{"formula": "hexagonal Ta4ZnGeC2", "sg": "P-6m2", "xc": "LDA", "volume [Å^3/atom]": 13.7}